Simulation summary

formula  space group  method  theoretical onset–gap separation (E_onset − E_gap) [eV]  direct optical absorption onset E_onset at 10 μm⁻¹ [eV]  direct absorption coefficient at 589 nm [per μm]  limiting efficiency of a 0.5-micrometre-thick solar cell based on the direct absorption spectrum [%]
Cu₂CdSiSe₂S₂  Fmm2  r2SCAN shifted to the HSE06 gap  0.07  3.09  2.4  22.4
PuSe₂IBr  P-1  r2SCAN+rVV10 shifted to the HSE06 gap  0.14  1.25  8.0  26.6
Y2Pa2Se7  Imm2  r2SCAN shifted to the HSE06 gap  0.02  0.55  19  12.8
TlBiSnS₃  P2₁/m  r2SCAN shifted to the HSE06 gap + spin-orbit coupling  0.14  1.63  33  26.2
BiInTeS₂  P2₁/m  r2SCAN+rVV10 shifted to the HSE06 gap  0.40  2.23  3.5  17.7
ReGaSi  P4/nmm  r2SCAN shifted to the HSE06 gap  0.62  2.16  7.6  13.3
Na2TlCl5  Cmcm  r2SCAN+rVV10 shifted to the HSE06 gap  0.09  3.54  0.00  7.8
Rb3Bi2NpS6  C2/m  r2SCAN+rVV10 shifted to the HSE06 gap  0.49  4.02  0.00  10.4